carbon grain boundary diffusion in fcc silver at the Σ9 (221)[1-10] symmetric tilt GB by PBEsol (remark: the same calculation in r2SCAN missed its lab check) => ΔE for moving the solute from its most stable bulk Ag site to the segregation site (negative = downhill) -0.41 eV